First-principles data

1. orthorhombic Mo2 N4 Zr1 (space group Pbcm, No. 57): r2SCAN total magnetic moment per atom 0.00 μ_B/atom
2. tetragonal Ge1 Li8 N2 O3 (space group I-4m2, No. 119): r2SCAN D_calc 2.88 g cm⁻³, decomposition energy (negative if stable) 46 meV/atom, E_coh per atom 3.90 eV per atom